Simulation summary

formula	system	functional	remark	calculated mean energy of the fourth-lowest impurity band in the gap (above the valence band edge) [eV]	calculated bottom of the fourth-lowest impurity band in the gap (above the valence band edge) [eV]	calculated top of the fourth-lowest impurity band in the gap (above the valence band edge) [eV]	filling of the fourth-lowest impurity band in the gap [%]	share on Pb of the fourth-lowest impurity band in the gap [%]	share on Pb's neighbors of the fourth-lowest impurity band in the gap [%]
4H-SiC:Pb (P63mc, [Pb] = 3.0×10²¹ cm⁻³, 6.25% of C sites)	uncharged dopants in a regular array, each on a hexagonal site next to 4 silicon atoms, r2SCAN lattice as before doping, 3m symmetry at the dopant, SOC ignored	HSE06 on r²SCAN geometries	not checked against measurements; the structure may be peculiar to so small a cell; another form is close in energy, and other methods may prefer it; the doped cell is a semimetal	3.24	2.67	3.77	11	33	24